First-principles data

According to r²SCAN, the Ba-Ta pair (Ba_Hf–Ta_Hf) in monoclinic hafnium(IV) oxide has a metastable transition level above valence band (0/-1) of 0.70 eV.